- AuAg [R-3m]: PET-OMat-S (machine-learned potential) elastic Debye temperature 147.7 K